At the HSE06 on r²SCAN geometries level, a Ga atom (bonded to 4 O; 3.83 Å from the defect) at an O vacancy holding one H (charge +1; as H on metal; the missing O was bonded to 2 In and 2 Zn; nearest metals Zn at 2.0 Å, In at 2.2 Å, In at 2.2 Å, Zn at 2.5 Å and Zn at 3.5 Å) in amorphous In-Ga-Zn oxide (In:Ga:Zn = 2:1:1) (remark: such values missed their lab check; a learned potential made the glass) shows a quadrupole coupling C_Q of ⁷¹Ga of -20.5 MHz.